Formula, Symmetry, Functional, Small-sphere absorption in water over the 400–700 nm range [μm²/μm³], Small-sphere absorption in water over the 700–1350 nm range [μm²/μm³]
Al4Zn3CuY2, P-4m2, r²SCAN, 13, 6.1
IrTi2, I4/mmm, r²SCAN, 10, 3.4
PtSc6As2Se3, C2/m, r²SCAN, 14, 12
A15 AuZr3, -, r²SCAN, 15, 3.1
Sr2Au3Zn5, Ibam, r²SCAN, 20, 3.8
SrPtZn2, R3m, r²SCAN, 32, 5.9
Ag5Ir2La4, P2/m, r²SCAN, 20, 5.9
Ga3Pt2Ba, Cmcm, r²SCAN, 19, 5.7
Mn3FeIr4, Pmmm, r²SCAN, 6.8, 2.9
In5RhMg, P4/mmm, r²SCAN, 12, 2.5
CuRh3Zr8, P4/mmm, r²SCAN, 13, 4.6
ZnCu6Rh, P-6m2, r²SCAN, 18, 3.3
tantalum disilicide (TaSi2), I4/mmm, r²SCAN, 10, 6.5
La2Zn2Ge, C2/m, r²SCAN, 14, 4.2
Al3PdSr2, R-3m, r²SCAN, 28, 4.8
CuPd4, I4/mmm, r²SCAN, 17, 3.3
IrSrO3, R-3c, r²SCAN, 20, 10
BeNb2B, Amm2, r²SCAN, 13, 5.6
PtRh5Ta6, Immm, r²SCAN, 11, 6.1
zinc-blende mercury(II) telluride, -, r2SCAN+rVV10, 14, 2.5
NbRhPt, Cmcm, r²SCAN, 8.8, 3.6
ZnAg2Ca3, Cmmm, r²SCAN, 42, 6.0
Al3CdLi4, P-4m2, r²SCAN, 7.9, 9.1
HfGeSi, Cmcm, r²SCAN, 9.6, 4.1